DFT results

Y4CuZn2Al [#166] / PBEsol / DOS near EF (about ±0.2 eV) 0.888 states/eV per atom / G_VRH 34.63 GPa / E_VRH 89.02 GPa / C11 121.7 GPa / C12 48.92 GPa / C13 36.77 GPa
NbPt [#123] / BEEF-vdW (remark: without LO-TO splitting) / highest-frequency Γ mode without LO–TO splitting 182 1/cm
Ca5S4Se [#12] / PBEsol / aggregate shear-wave velocity VS 3.696 km s⁻¹ / Debye temperature from elastic constants 428.8 K
GaAlIn2PAs3 [#25] / AM05 / V/N 25 Å^3/atom